DFT results

Crystal; System; Functional; Remark; Result
unpassivated Si(111) surface in the 2×2 adatom–rest-atom structure; "S atom (in C2H5S; bonded to C, and to Si of the surface) of reacted EtSH (split into C2H5S (on Si) and H (on Si)), θ = 0.65 nm⁻²"; r2SCAN ΔSCF on r2SCAN+rVV10 geometries; "not checked against measurements; the real surface's full reconstruction is left out; other products may be lower"; "S 2p3/2 core-level shift (CLS) referenced to S bonded to H and C in gas-phase C2H5SH -2.41 eV; initial-state part of the S 2p3/2 shift (relative to S bonded to H and C in gaseous EtSH) 0.27 eV; final-state (screening) part of the S 2p3/2 shift (relative to S bonded to H and C in gaseous EtSH) -2.68 eV"
(101) surface of α-cristobalite SiO2 with a single-silanol density of 4.9 nm⁻²; "S atom (in Cl3HSW; bonded to H and W) of the adsorbed product of the step O-WCl4* + H2S → O-WCl3(SH)* + HCl (earlier: WCl5 binds at O-H and loses Cl as HCl), θ = 0.61 nm⁻²"; r2SCAN ΔSCF on r2SCAN+rVV10 geometries; "not checked against measurements; the product may have lower forms"; "S 2p3/2 binding energy shift relative to S bonded to 2 H in gas-phase H2S -1.07 eV; initial-state S 2p3/2 chemical shift referenced to S bonded to 2 H atoms in the free H2S molecule 1.07 eV; electronic relaxation part of the sulfur 2p3/2 XPS shift, referenced to S attached to 2 H in H2S vapour -2.14 eV"